{"compound": "MnNaCs2H6", "space_group": "P-3m1", "method": "MS0", "largest spin moment on one atom [μB]": 1.945}